| Compound | Symmetry | Method | Result |
|---|---|---|---|
| Sr4ON2 | I4/mmm | r²SCAN | density 4.34 g/cm³; cohesive energy 3.94 eV/atom; states at Fermi level 0.51 per eV per atom |
| Ac4Be3O9 | P212121 | r²SCAN | density 7.95 g/cm³; energy above competing phases 79 meV/atom; cohesive energy 6.48 eV/atom |
| Ni7Sc2O10 | P-1 | r²SCAN+U | density 5.80 g/cm³; energy above competing phases 58 meV/atom |
| Cd4TaNb3O14 | R-3m | r²SCAN | density 6.71 g/cm³; energy above competing phases 10 meV/atom; cohesive energy 5.63 eV/atom |